Computed values

When Cu3FeSb2 (copper iron antimonide) (space group #99) is calculated with DFT (PBE), the density of states within about 0.4 eV of the Fermi level is 0.594 states/eV per atom, the spin polarisation near the Fermi level is -43.34 % and the largest spin moment on one atom is 2.592 μB.
When Hf substituting for Zr in rock-salt ZrN (space group Fm-3m) (1 in 16) is calculated with AM05, the density of states within about 0.4 eV of the Fermi level is 0.309 states/eV per atom.
We ran optB88-vdW on the point defect C_N in ordered Hf0.5Ti0.5N (space group #164) (25% C substitution) and found that its density of states within about 0.4 eV of the Fermi level is 0.312 states/eV per atom.
We ran DFT (PBEsol) on the point defect Mn_Fe in L12-ordered Fe3Pt (16.7% Mn substitution) and found that its density of states within about 0.4 eV of the Fermi level is 1.213 states/eV per atom, its spin polarisation near the Fermi level is -25.60 %, its net spin moment of the cell is 16.83 μB and its largest spin moment on one atom is 2.955 μB.